We ran r2SCAN meta-GGA on the (010) surface of Na2PtTe2 [Cmc21] (11.4 Å film) and found that its conduction band minimum below the vacuum level is 3.9 eV.